Simulation summary

a search for hops corrected in HSE06 (with a learned potential, which alone relaxed some or all structures) run on M'-LuTaO₄ [P2/c, #13], ion: Cu, by: interstitial, directions: 1 finished: migration barrier for interstitial Cu along the easiest path, by HSE06 = 0.753 eV
r2SCAN run on Mg₄PdGa [I422, #97] finished: volume = 19.2 Å³ per atom
r2SCAN+rVV10 run on HgSnBi₂ [Pmmn, #59] finished: mean energy of a set of vacancies = 0.66 eV
r2SCAN run on Cs₂MgBr₄ [Pnma, #62] finished: energy of formation = -1.93 eV per atom
r2SCAN run on TcCo₂In₈ [Cmmm, #65] finished: density = 7.83 g/cm³, energy above competing phases = 69 meV/atom, cohesive energy = 3.16 eV/atom, states at Fermi level = 0.34 per eV per atom
r2SCAN run on Cu₁₁Sb₃ [Amm2, #38] finished: calculated band gap = 0.00 eV
PBEsol run on SrCu4Sn2 [I4/mcm] finished: bulk modulus = 88 GPa
r2SCAN+rVV10 run on Ca₂NCl [R-3m, #166], (10-17) facet finished: surface energy = 0.78 J/m²
r2SCAN+rVV10 run on Nd4ZnTe3 [Cmmm] finished: density = 6.91 g/cm³, energy above competing phases = 20 meV/atom, states at Fermi level = 0.38 per eV per atom
r2SCAN run on SmCrO₃ [Pnma, #62] (remark: 4f moments left out) finished: net moment = 0.00 μB per atom
rev-vdW-DF2 run on ScIn₂Se₄ [R-3m, #166], (0001) facet finished: work function = 4.32 eV
G0W0 with spin-orbit coupling run on Ca₂HfO₄ [Pbca, #61] finished: calculated band gap = 6.91 eV
r2SCAN run on PdSc₈In₇F₄₈ [P-1, #2] finished: bulk modulus = 14 GPa
r2SCAN run on C54 TiSi₂ [Fddd, #70], (001) facet finished: surface energy = 2.00 J/m²
r2SCAN run on Th₅Al₆ [Cmmm, #65] finished: shear modulus = 44 GPa, Young's modulus = 111 GPa
HSE06 run on Li2Nb4O11 [C2/c] finished: calculated least direct gap = 4.37 eV
r2SCAN run on Zr2PdAl2 [P4/mbm] finished: density = 6.17 g/cm³, energy above competing phases = 43 meV/atom, cohesive energy = 5.20 eV/atom, states at Fermi level = 0.33 per eV per atom
DD-RSH-CAM with spin-orbit coupling run on barium tetragermanate-type BaSi₄O₉ [P321, #150] finished: calculated excess of the least direct gap over the band gap by DD-RSH-CAM = 0.00 eV
G0W0@r2SCAN run on ZrSnO₃ [R-3, #148], start: r²SCAN finished: least direct gap by G0W0 from r2SCAN = 4.50 eV, excess of the least direct gap over the band gap by G0W0 from r2SCAN = 0.97 eV
r2SCAN run on Pd₂Cu₁₃ [P-1, #2], (221) facet finished: work function = 4.81 eV
HSE06 run on PbY₄Ti₃O₁₄ [R-3m, #166] finished: bulk modulus in HSE06 = 191 GPa, shear modulus in HSE06 = 101 GPa, Young's modulus in HSE06 = 258 GPa
r2SCAN run on Sc6TeSe5 [P-6m2] finished: volume = 21.1 Å³ per atom
r2SCAN run on SrCa3Ti4O12 [Pm], (12-1) surface finished: surface energy = 1.20 J/m²
r2SCAN run on La₃ZnN [Pm-3m, #221], (110) facet (remark: perhaps lowered by a distortion) finished: surface energy = 0.79 J/m²
r2SCAN run on HfSnSe [P4/nmm, #129] finished: volume = 21.7 Å³ per atom
r2SCAN+rVV10 run on Li₂Sr₂Nb₃O₁₀ [I4/mmm, #139] finished: net moment = 0.00 μB per atom
r2SCAN run on NiRhSb₆ [C2/m, #12] finished: elongation of the equilibrium shape = 1.01, flatness of the equilibrium shape = 1.004, share of the equilibrium shape on its main form of face = 18 %, mean surface energy of the equilibrium shape = 0.70 J/m², formation energy of a 5 nm particle = -0.131 eV per atom, sphericity of the equilibrium shape = 0.93
r2SCAN run on B20 PtAl [P2₁3, #198] finished: density = 12.73 g/cm³, energy above competing phases = -83 meV/atom, cohesive energy = 5.74 eV/atom, states at Fermi level = 0.14 per eV per atom [experiment: density 12.8 g/cm³ (X-ray)]
r2SCAN+rVV10 run on ordered Mg₀.₅Cd₀.₅Te₀.₂₅Se₀.₇₅ [C2, #5] finished: volume = 28.7 Å³ per atom
r2SCAN run on Mn₂Ge₃O₈ [C2/m, #12], (31-1) facet finished: surface energy = 0.93 J/m²
r2SCAN run on Ba₂YFeO₅ [P2₁/c, #14] finished: bulk modulus = 79 GPa
r2SCAN+U run on Sr₁₆Cu₇NiO₂₈ [P1, #1] finished: energy of formation = -2.23 eV per atom